DFT results

Within TM, CCa3SeSi2 (#65) (remark: doubtful: the cell and its end members may not have kept one structure) is found to have an energy of mixing from Ca3SeC3 and Ca3SeSi3 in the Cmmm structure of 5.879 meV/atom.
Within vdW-DF-C09, C2Ca3SeSi (#65) (remark: doubtful: the cell and its end members may not have kept one structure) is found to have an energy of mixing from Ca3SeC3 and Ca3SeSi3 in the Cmmm structure of 299.9 meV/atom.